* W (Pm-3n), dissolved Cd: RPBE on r²SCAN geometries (remark: the same calculation in r2SCAN missed its lab check on differences between solutes) equilibrium activation energy of diffusion by vacancies, from its most stable site 5.87 eV
* cubic metallic silver (Ag) (Fm-3m, cubic), titanium impurity atoms dissolved: RPBE on r²SCAN geometries (remark: the same calculation in r2SCAN missed its lab check on differences between solutes) equilibrium activation energy of diffusion by vacancies, from its most stable site 1.40 eV